First-principles data

| formula | case | functional | remark | mean harmonic wavenumber weighted by IR intensity [cm-1] |
|---|---|---|---|---|
| (101)-oriented alpha-cristobalite SiO2 with 4.9 Q3 Si-OH surface sites per nm² | band of the O-H stretch of OH bonded to In (2 modes per cell) at the reacting site before the step In-O-H* + HfCl4 → In-O-HfCl3* + HCl (earlier: InMe3 binds at O-H and loses Me as CH4, then H2O replaces the grafted group's Me with OH, releasing CH4 (twice)), cell area 1.6 nm² | rev-vdW-DF2 | such values missed their lab check in r2SCAN+rVV10 | 3678 |